Task: estimate the HSE06 result for K2Li2SeTe in P4mm, No. 99.
Answer: calculated largest energy gap near the Fermi level 3.254 eV and calculated occupied-unoccupied gap 3.254 eV

Task: estimate the r2SCAN result for selenium incorporated on the antimony sublattice (Se_Sb) (site 3 of 3) in Ga4AlAs2Sb3 in Cm, No. 8 (1 in 9).
Answer: calculated largest energy gap near the Fermi level 0.586 eV and calculated occupied-unoccupied gap 0.000 eV